Simulation summary

rev-vdW-DF2 run on Ir(hfac)(CO)2 adsorbed on Ir(111) precovered with 6.2 CH3 per nm², 1.61 nm² cell, hfac: hexafluoroacetylacetonate finished: d_min(Ir_ads-Ir_surf) = 2.67 Å, shortest C–Ir bond length between adsorbate and surface = 1.94 Å, Ir-C bond length of the adsorbed species = 2.04 Å, largest C-O bond length inside the adsorbate = 1.28 Å, Ir-O bond length of the adsorbed species = 2.08 Å, max. C-C bond length (adsorbate) = 1.54 Å